Simulation summary

We ran r2SCAN on polar orthorhombic (Pca21) ZrO2 with Ti on 6.25% of the cation sites ((001) film at -1% biaxial strain, one quasi-random Zr30Ti2O64 cell, single domain, axis 1 the long one and 3 along the polarization as counted from fluorite) (remark: not checked against measurements) and found that its effective piezoelectric coefficient d33,f of a clamped film along the film normal is -4.26 pm/V. When the aqueous cleavage of the Si-H bond of Si-H at a corner of a ten-atom cage cut from silicon and capped with H, as on a (111) face (a cluster model of silicon) by OH⁻ (1 M etchant, 3 more waters treated explicitly, associative channel) is calculated with ωB97M-V/C-PCM//B3LYP-D4 (remark: this method missed its lab check), the ΔGRC relative to isolated reactants (T = 25 °C) is 39.4 kJ mol⁻¹, the Gibbs free energy of the first transition state (Si-O bond formation) relative to the separated reactants at 25 °C is 56.6 kJ mol⁻¹, the ΔG(separated reactants → intermediate adduct) at 25 °C is 23.7 kJ mol⁻¹, the Gibbs free energy of TS2 (Si–H cleavage and 2 H transfers) relative to the separated reactants at 25 °C is 90.7 kJ mol⁻¹ and the Gibbs free energy of the product complex relative to the separated reactants at 25 °C is -58.1 kJ mol⁻¹.